{"formula": "Si(111) with a full layer of H, one on each top Si atom", "case": "etch step Cl(g) → Cl (on the site's own Si), with none of the surface's bonds parted (the first reaction of Cl• near the Si-Si back bond of (*Si)3SiCl), cell area 1.15 nm²", "xc": "r2SCAN+rVV10", "remark": "its electronic state is in doubt; without the halogen atom's spin-orbit coupling", "zero-point energy correction to the reaction energy, from separated reactants to product [eV]": 0.01}